According to r2SCAN shifted to the HSE06 gap, K2LiCu3F12 [C2] has a refractive index at long wavelengths of 1.69, an electronic permittivity of 2.86, a refractive index at 589 nm of 1.79, a birefringence at long wavelengths of 0.059, a birefringence at 589 nm of 0.114 and a Abbe number of 7.0. At the r2SCAN + SOC level, Sr3CaTi4O12 [C2] shows a valence spin splitting of 1 meV, a conduction spin splitting of 0.00 meV and a conduction spin splitting coefficient α of 0.09 eV Å.